DFT (PBE) predicts that Te₂MoO₉ (#123) (under 7.5 GPa) has a unit cell dimension a of 3.775 Å, a c lattice constant of 11.32 Å, a density ρ of 5.096 g/cm3, a mean NN distance of 1.884 Å, a shortest center-to-vertex distance in the Te coordination polyhedron of 1.887 Å and a maximum first-shell bond length around tellurium of 1.900 Å.